| compound | space group | system | method | remark | result |
|---|---|---|---|---|---|
| tetragonal AuGa3 | I4/mmm, no. 139 | - | DFT-PBEsol | - | density of states within about 0.2 eV of the Fermi energy 0.388 states/eV per atom; avg. Fermi velocity vF 12.57 10⁵ m/s; total energy with respect to the Amm2 structure 29.72 meV/atom |
| rhombohedral CuTa | R-3m, no. 166 | ε_biax = +1.5% in the (0001) plane | DFT-PBEsol | - | density of states within about 0.2 eV of the Fermi energy 0.761 states/eV per atom; avg. Fermi velocity vF 5.189 10⁵ m/s; mean in-plane stress (negative in compression) 5.103 GPa |
| orthorhombic C3GeSi4 | Amm2, no. 38 | +2.4% strain along the [010] axis, no transverse cell relaxation | LAK | - | density of states within about 0.2 eV of the Fermi energy 0.093 states/eV per atom |
| MnCoPdNi | Pmm2 | +1% biaxial strain in the (010) plane | DFT-PBEsol | - | density of states within about 0.2 eV of the Fermi energy 0.857 states/eV per atom; avg. Fermi velocity vF 2.600 10⁵ m/s; spin polarisation of the electronic states near the Fermi level -45.69 %; largest atomic spin magnetic moment 3.353 μB; elastic strain energy 1.578 meV/atom; mean in-plane stress (negative in compression) 1.944 GPa |
| AsClTa | - | freestanding sheet, uniaxial strain of +1.6% parallel to the shortest primitive vector | WC | doubtful: the cells may differ in a second way, such as a distortion that only some of them made, so their differences needn't come from the stated change | density of states within about 0.2 eV of the Fermi energy 0.424 states/eV per atom |
| B1 scandium monosulphide | - | ε_biax = +4.5% in the (111) plane | DFT-PBE | - | density of states within about 0.2 eV of the Fermi energy 0.547 states/eV per atom; avg. Fermi velocity vF 6.784 10⁵ m/s; elastic strain energy 29.40 meV/atom; mean in-plane stress (negative in compression) 5.982 GPa |
| cubic ordered Hf0.75Ti0.25N | Pm-3m, no. 221 | - | DFT-PBE | - | density of states within about 0.2 eV of the Fermi energy 0.385 states/eV per atom; Hill shear modulus 166.4 GPa; VRH Young's modulus 414.5 GPa; single-crystal elastic constant C11 592.1 GPa; single-crystal elastic constant C12 110.5 GPa; single-crystal elastic constant C44 129.5 GPa |
| tetragonal Ba2N4ScV | P4mm, no. 99 | ε_biax = -1.2% in the (100) plane | DFT-PBE | - | density of states within about 0.2 eV of the Fermi energy 0.155 states/eV per atom; elastic strain energy 1.655 meV/atom; mean in-plane stress (negative in compression) -1.224 GPa |